Calculated properties

compound, space group, case, method, remark, calculated bandgap [eV], experimental value
stannite ZnCu2GeS4, -, -, LDA, -, 0.4, "band gap 2.25 eV (stannite, 300 K, direct)"
C40 VSi2, "P6_222, #180", -1% biaxial strain in the (11-20) plane, r2SCAN, -, 0.0, "unstrained VSi2 (P6222): band gap 0 eV (a metal, no gap)"
trigonal Pt3Ti2ZrSi3, "P3m1, #156", +1% biaxial strain in the (0001) plane, PBEsol0, -, 2.4, -
monoclinic PdPtSe4, "P2_1/c, #14", "+4.5% biaxial strain in the (001) plane, other dimensions held", r2SCAN, doubtful: the gap is so narrow that the bands may be crossed or inverted, 0.1, -
orthorhombic Rh2W, "Cmcm, #63", -, LDA, -, 0.0, -
Al, Fm-3m, -, HISS, -, 0.0, "band gap 0 eV (a metal, no gap)"
monoclinic Hg3Cd3Se2Te4, "Cm, #8", -1.2% uniaxial strain along [010], HSE06, -, 0.6, -
rhombohedral Sn2TlRbCl6, "R3, #146", on the lattice of RbTlPb2Cl6, HSE06, -, 3.3, -
AgHg2GaSe4, I-42m, -, TPSSh, -, 0.4, -
TiMo2N, P4/nmm, -, HSE06, -, 0.0, -
Ca2PdH4, I4/mmm, -, LMBJ, -, 0.7, -
rhombohedral Hg2Cd3SeTe4, "R3m, #160", -, optB88-vdW, -, 0.0, -